First-principles data

1. W native oxide, modeled as a-WO3 with 4.1 OH/nm², reaction C4H10O3P* + H* → C4H10 + HO3P* at a full inhibitor layer of butylphosphonic acid (bound by BuPO3H2 + OH* → PC4H10O3* + H2O; 1.4 per nm²), surface cell area 1.46 nm²: transition-state theory on r2SCAN+rVV10 (remark: this method missed its lab check on layers' densities and losses; a lower path may exist; one patch of a glass that a learned potential made; other bonds change too; with estimated vibrations) log10(r_net / s⁻¹) per site at 150 °C, competing reactions neglected -19.7, log10(r_net / s⁻¹) per site at 250 °C, competing reactions neglected -13.4, log10(r_net / s⁻¹) per site at 350 °C, competing reactions neglected -9.2, log10(r_net / s⁻¹) per site at 450 °C, competing reactions neglected -6.1
2. clean (0001) surface of ruthenium, reaction Ru(tmm)(CO)3 → C7H5O3Ru* + H* (by C-H scission; Ru(tmm)(CO)3 = tricarbonyl(trimethylenemethane)ruthenium) at a full inhibitor layer of octylphosphonic acid (bound by OctPO3H2 → PC8H18O3* + ½ H2; 5.7 per nm²), less one molecule per cell,, 1.57 nm² slab cell, gas phase at 10 Pa: transition-state theory on rev-vdW-DF2//r2SCAN+rVV10 (remark: not checked against measurements; from a constrained structure, not a true saddle; the final products' energy is unknown; the reference layer relaxed to a lower form; with estimated vibrations) log10(r_net / s⁻¹) per site at 150 °C, competing reactions neglected -38.9, log10(r_net / s⁻¹) per site at 250 °C, competing reactions neglected -31.7, log10(r_net / s⁻¹) per site at 350 °C, competing reactions neglected -26.8
3. amorphous HfO2 with 6.7 OH per nm², reaction O-H* + ZrCp(NMe2)3 → O-Zr(C5H5)(NMe2)2* + HNMe2 (ZrCp(NMe2)3 = (cyclopentadienyl)tris(dimethylamido)zirconium) at a full inhibitor layer of butanethiol (bound by BuSH + OH* → C4H9S* + H2O; 3.3 per nm²), less one molecule per cell,, 1.19 nm² cell, gas at 10 Pa: transition-state theory on ωB97M-V//r2SCAN+rVV10 (remark: not checked against measurements; an unconfirmed saddle; one patch of a glass that a learned potential made; the separated products may be too high; with estimated vibrations) log10(r_net / s⁻¹) per site at 150 °C, competing reactions neglected 3.4, log10(r_net / s⁻¹) per site at 250 °C, competing reactions neglected 1.9, log10(r_net / s⁻¹) per site at 350 °C, competing reactions neglected 0.9
4. pristine (100) surface of TiN, reaction [C5HF6O2]* + Mo(CO)6 → [C5HF6O2]Mo(CO)5* + CO at a full inhibitor layer of hexafluoroacetylacetone (enol) (bound by Hhfac → C5HO2F6* + ½ H2; 2.8 per nm²), less one molecule per cell,, 1.78 nm² slab cell, gas phase at 10 Pa: transition-state theory on r2SCAN+rVV10 (remark: not checked against measurements; from a constrained structure, not a true saddle; its electronic state is in doubt; the final products' energy is unknown; with estimated vibrations) log10(r_net / s⁻¹) per site at 150 °C, competing reactions neglected -28.0, log10(r_net / s⁻¹) per site at 250 °C, competing reactions neglected -23.0, log10(r_net / s⁻¹) per site at 350 °C, competing reactions neglected -19.6
5. bare W(110), reaction [C4H9S]* + MoO2Cl2 → Cl* + [C4H9S]MoO2Cl* at a full inhibitor layer of butanethiol (bound by BuSH → C4H9S* + ½ H2; 6.1 per nm²), 1.48 nm² cell, gas at 10 Pa: transition-state theory on r2SCAN+rVV10 (remark: not checked against measurements; from a constrained structure, not a true saddle; the adsorbed precursor is ionized, so this holds only at about one per cell; the top may be a constrained point on the way into the layer; with estimated vibrations) log10(r_net / s⁻¹) per site at 250 °C, competing reactions neglected -15.1, log10(r_net / s⁻¹) per site at 400 °C, competing reactions neglected -11.9, log10(r_net / s⁻¹) per site at 550 °C, competing reactions neglected -9.8
6. Co native oxide surface model: wurtzite CoO(0001), 5.7 OH/nm², all bridging, reaction O-H* + Mo(NtBu)2(NMe2)2 → O-Mo(NtBu)2(NMe2)* + HNMe2 (Mo(NtBu)2(NMe2)2 = bis(tert-butylimido)bis(dimethylamido)molybdenum), 1.40 nm² slab cell, gas phase at 10 Pa: transition-state theory on r2SCAN+rVV10 (remark: this method missed its lab check on sticking probabilities) log10(r_net / s⁻¹) per site at 150 °C, competing reactions neglected 4.2, log10(r_net / s⁻¹) per site at 250 °C, competing reactions neglected 4.1, log10(r_net / s⁻¹) per site at 350 °C, competing reactions neglected 4.1, log10(r_net / s⁻¹) per site at 450 °C, competing reactions neglected 4.0
7. (0001) face of 4H-SiC with a single hydrogen atom on every outermost silicon, reaction Si-H* + RuO4 → Si-(RuO4·H)*, 0.98 nm² slab cell, gas phase at 10 Pa: transition-state theory on r2SCAN+rVV10 (remark: this method missed its lab check on sticking probabilities; on the hexagonally stacked one of this polytype's two terraces; with estimated vibrations) log10(r_net / s⁻¹) per site at 150 °C, competing reactions neglected -1.7, log10(r_net / s⁻¹) per site at 250 °C, competing reactions neglected -1.1, log10(r_net / s⁻¹) per site at 350 °C, competing reactions neglected -0.7, log10(r_net / s⁻¹) per site at 450 °C, competing reactions neglected -0.4
8. AlN(0001), with NH2 on three in four of the top Al atoms and NH3 on the rest, carrying the product of Ru(PhEt)(Et-chd) → Ru(PhEt)* + Et-chd, reaction Ru(PhEt)* + H2 → Ru(H2)* + PhEt (with the co-reactant's H-H bond parted), 1.00 nm² cell, gas at 10 Pa: transition-state theory on optB88-vdW//r2SCAN+rVV10 (remark: not checked against measurements; a higher saddle may lie on the way; a lower path may exist; includes a rearrangement of the surface; the polar slab has an unscreened field; the precursor's own reaction is doubtful) log10(r_net / s⁻¹) per site at 150 °C, competing reactions neglected -4.9, log10(r_net / s⁻¹) per site at 250 °C, competing reactions neglected -3.2, log10(r_net / s⁻¹) per site at 350 °C, competing reactions neglected -2.0, log10(r_net / s⁻¹) per site at 450 °C, competing reactions neglected -1.1
9. amorphous SiO2 with 4.1×10¹⁴ OH/cm², reaction O-[C3H9Si]* + Ta(NtBu)(NMe2)3 → O-Ta(NtBu)(NMe2)2* + [C3H9Si]NMe2 (Ta(NtBu)(NMe2)3 = (tert-butylimido)tris(dimethylamido)tantalum) at a full inhibitor layer of (dimethylamino)trimethylsilane (bound by SiMe3(NMe2) + H* → SiC3H9* + C2H7N; 2.8 per nm²), 1.45 nm² slab cell, gas phase at 10 Pa: transition-state theory on optB88-vdW//r2SCAN+rVV10 (remark: not checked against measurements; from a constrained structure, not a true saddle; one patch of a glass that a learned potential made; the slab has a lower form; with estimated vibrations) log10(r_net / s⁻¹) per site at 150 °C, competing reactions neglected -25.2, log10(r_net / s⁻¹) per site at 250 °C, competing reactions neglected -21.2, log10(r_net / s⁻¹) per site at 350 °C, competing reactions neglected -18.4
10. bare Cu(111), reaction C2F3O2* + H2 → CF3COOH + H* at a full inhibitor layer of CF3COOH (bound by CF3COOH → C2O2F3* + ½ H2; 6.1 per nm²), 1.48 nm² cell, gas at 10 Pa: transition-state theory on optB88-vdW//r2SCAN+rVV10 (remark: r2SCAN+rVV10 missed its lab check on layers' densities and losses) log10(r_net / s⁻¹) per site at 150 °C, competing reactions neglected -6.7, log10(r_net / s⁻¹) per site at 250 °C, competing reactions neglected -4.9, log10(r_net / s⁻¹) per site at 350 °C, competing reactions neglected -3.7, log10(r_net / s⁻¹) per site at 450 °C, competing reactions neglected -2.8
11. amorphous TiO2 with 4.1 OH per nm², reaction O-H* + Si(nPr)(OMe)3 → O-Si(nPr)(OMe)2* + MeOH (Si(nPr)(OMe)3 = trimethoxy(propyl)silane), 1.46 nm² cell, gas at 10 Pa: transition-state theory on r2SCAN+rVV10 (remark: this method missed its lab check on sticking probabilities; one patch of a glass that a learned potential made; the saddle covers only part of the step; the saddle may be that of another motion) log10(r_net / s⁻¹) per site at 150 °C, competing reactions neglected 3.7, log10(r_net / s⁻¹) per site at 250 °C, competing reactions neglected 2.4, log10(r_net / s⁻¹) per site at 350 °C, competing reactions neglected 1.4, log10(r_net / s⁻¹) per site at 450 °C, competing reactions neglected 0.7
12. amorphous Al2O3 with 7.2 OH per nm², reaction [C6H5O3P]H* + MoCl5 → [C6H5O3P]MoCl4* + HCl at a full inhibitor layer of phenylphosphonic acid (bound by PhPO3H2 + OH* → PC6H6O3* + H2O; 3.6 per nm²), less one molecule per cell,, 1.11 nm² cell, gas at 10 Pa: transition-state theory on r2SCAN+rVV10 (remark: not checked against measurements; an unconfirmed saddle; one patch of a glass that a learned potential made; the reference layer relaxed to a lower form; the slab has a lower form; with estimated vibrations) log10(r_net / s⁻¹) per site at 250 °C, competing reactions neglected -11.0, log10(r_net / s⁻¹) per site at 400 °C, competing reactions neglected -9.1, log10(r_net / s⁻¹) per site at 550 °C, competing reactions neglected -7.8
13. H-terminated Si0.5Ge0.5(100)-(2×1) (one H per dimer atom), reaction Ru(dmbd)(CO)3 → Ru(dmbd)(CO)2* + CO (Ru(dmbd)(CO)3 = tricarbonyl(2,3-dimethylbutadiene)ruthenium), 1.22 nm² slab cell, gas phase at 10 Pa: transition-state theory on optB88-vdW//r2SCAN+rVV10 (remark: r2SCAN+rVV10 missed its lab check on sticking probabilities; one random arrangement of the alloy; with estimated vibrations) log10(r_net / s⁻¹) per site at 150 °C, competing reactions neglected -10.3, log10(r_net / s⁻¹) per site at 250 °C, competing reactions neglected -8.4, log10(r_net / s⁻¹) per site at 350 °C, competing reactions neglected -7.1, log10(r_net / s⁻¹) per site at 450 °C, competing reactions neglected -6.1
14. H-terminated Si(100)-(2×1), one H per surface dimer atom, reaction Si-H* + Hf(OiPr)4 → Si-Hf(OiPr)3* + iPrOH (Hf(OiPr)4 = tetraisopropoxohafnium), 2.36 nm² slab cell, gas phase at 10 Pa: transition-state theory on rev-vdW-DF2//r2SCAN+rVV10 (remark: this method missed its lab check on sticking probabilities; with estimated vibrations) log10(r_net / s⁻¹) per site at 150 °C, competing reactions neglected -7.9, log10(r_net / s⁻¹) per site at 250 °C, competing reactions neglected -6.9, log10(r_net / s⁻¹) per site at 350 °C, competing reactions neglected -6.2, log10(r_net / s⁻¹) per site at 450 °C, competing reactions neglected -5.7
15. Mo(110)-(2×1)-O (0.5 ML, threefold hollow sites), reaction [C4H9S]* + MoO2Cl2 → Cl* + [C4H9S]MoO2Cl at a full inhibitor layer of butanethiol (bound by BuSH → C4H9S* + ½ H2; 5.0 per nm²), less one molecule per cell,, 1.82 nm² slab cell, gas phase at 10 Pa: transition-state theory on rev-vdW-DF2//r2SCAN+rVV10 (remark: not checked against measurements; from a constrained structure, not a true saddle; the products lie above the transition state; the reference layer relaxed to a lower form; the separated products may be too high; the top may be a constrained point on the way into the layer; with estimated vibrations) log10(r_net / s⁻¹) per site at 250 °C, competing reactions neglected -2.3, log10(r_net / s⁻¹) per site at 400 °C, competing reactions neglected -0.6, log10(r_net / s⁻¹) per site at 550 °C, competing reactions neglected 0.4
16. hydroxylated h-La2O3(0001) with 10.0 OH nm⁻², reaction Ru(dmbd)(CO)3 → Ru(dmbd)(CO)2* + CO (Ru(dmbd)(CO)3 = tricarbonyl(2,3-dimethylbutadiene)ruthenium), 1.20 nm² slab cell, gas phase at 10 Pa: transition-state theory on r2SCAN+rVV10 (remark: this method missed its lab check on sticking probabilities; a lower path may exist; the slab has a lower form; the surface has many forms, and lower ones may exist) log10(r_net / s⁻¹) per site at 150 °C, competing reactions neglected -9.1, log10(r_net / s⁻¹) per site at 250 °C, competing reactions neglected -7.6, log10(r_net / s⁻¹) per site at 350 °C, competing reactions neglected -6.6, log10(r_net / s⁻¹) per site at 450 °C, competing reactions neglected -5.9
17. clean (0001) surface of cobalt, reaction Ru(tmm)(CO)3 → C7H5O3Ru* + H* (by C-H scission; Ru(tmm)(CO)3 = tricarbonyl(trimethylenemethane)ruthenium) at a full inhibitor layer of trimethoxy(propyl)silane (bound by Si(nPr)(OMe)3 → SiC6H15O3* + ½ H2; 1.4 per nm²), 1.47 nm² slab cell, gas phase at 10 Pa: transition-state theory on r2SCAN+rVV10 (remark: not checked against measurements; from a constrained structure, not a true saddle; the inhibitors move aside, over an unknown barrier; the rate leaves out the wait in a deeper state, so may be far too fast; the top may be a constrained point on the way into the layer; with estimated vibrations) log10(r_net / s⁻¹) per site at 150 °C, competing reactions neglected 0.5, log10(r_net / s⁻¹) per site at 250 °C, competing reactions neglected 0.2, log10(r_net / s⁻¹) per site at 350 °C, competing reactions neglected 0.1
18. amorphous MoO3 with 4.1 OH per nm² (a model of molybdenum's native oxide), reaction O-H* + Ru(EtCp)2 → O-Ru(EtCp)* + EtCpH (Ru(EtCp)2 = bis(ethylcyclopentadienyl)ruthenium) at a full inhibitor layer of aniline (bound by aniline + OH* → C6H6N* + H2O; 2.7 per nm²), less one molecule per cell,, 1.46 nm² cell, gas at 10 Pa: transition-state theory on rev-vdW-DF2//r2SCAN+rVV10 (remark: not checked against measurements; an unconfirmed saddle; one patch of a glass that a learned potential made; with estimated vibrations) log10(r_net / s⁻¹) per site at 150 °C, competing reactions neglected -10.0, log10(r_net / s⁻¹) per site at 250 °C, competing reactions neglected -7.2, log10(r_net / s⁻¹) per site at 350 °C, competing reactions neglected -5.3
19. clean Ge(100)-p(2×2) with buckled dimers, reaction SiCl4 → SiCl3* + Cl*, 1.28 nm² slab cell, gas phase at 10 Pa: transition-state theory on r2SCAN+rVV10 (remark: this method missed its lab check on sticking probabilities; a lower path may exist) log10(r_net / s⁻¹) per site at 150 °C, competing reactions neglected -0.7, log10(r_net / s⁻¹) per site at 250 °C, competing reactions neglected -0.5, log10(r_net / s⁻¹) per site at 350 °C, competing reactions neglected -0.3, log10(r_net / s⁻¹) per site at 450 °C, competing reactions neglected -0.7
20. bare Pt(111), reaction MoCl5 → MoCl4* + Cl* at a full inhibitor layer of pyridine (bound by pyridine → C5H4N* + ½ H2; 4.2 per nm²), 1.67 nm² cell, gas at 10 Pa: transition-state theory on r2SCAN+rVV10 (remark: not checked against measurements; a product has no bond to the surface, and might desorb; each molecule is taken to wait as the bound ion; the adsorbed precursor is ionized, so this holds only at about one per cell; the product can fall back, so it assumes a further step that takes 1 s; with estimated vibrations) log10(r_net / s⁻¹) per site at 250 °C, competing reactions neglected -8.3, log10(r_net / s⁻¹) per site at 400 °C, competing reactions neglected -6.6, log10(r_net / s⁻¹) per site at 550 °C, competing reactions neglected -5.6
21. hydroxylated m-ZrO2(-111) slab carrying 4.5 bridging OH per nm², reaction O-H* + Ru(acac)3 → O-Ru(acac)2* + Hacac (Ru(acac)3 = tris(acetylacetonato)ruthenium), 1.33 nm² slab cell, gas phase at 10 Pa: transition-state theory on optB88-vdW//r2SCAN+rVV10 (remark: r2SCAN+rVV10 missed its lab check on sticking probabilities; a lower, reacted state exists; an upper limit; crowded by its periodic images) log10(r_net / s⁻¹) per site at 150 °C, competing reactions neglected 2.2, log10(r_net / s⁻¹) per site at 250 °C, competing reactions neglected 1.2, log10(r_net / s⁻¹) per site at 350 °C, competing reactions neglected 0.3, log10(r_net / s⁻¹) per site at 450 °C, competing reactions neglected -0.3